Mg-Zr-Pt-Ga compound MgZrPtGa (F-43m, no. 216) by r2SCAN meta-GGA -> wavelength of the reflectance dip 440 nm, R_min at the reflectivity dip 42 %